Calculated properties

With HSE12s, we obtain for Mo2CrRuN4 (space group P-3m1) (9% unlike-species pairs, P-3m1 ordering) (remark: doubtful: it includes the strain energy of another functional's geometry) an E − E(P-3m1 order, 18% unlike pairs) of 202.2 meV/atom.